[r2SCAN] Al8PAs5Sb2 [Cm], neutral Al vacancy (site 5 of 8), 32-atom cell, from the pure elements (remark: doubtful): E_form = 3.08 eV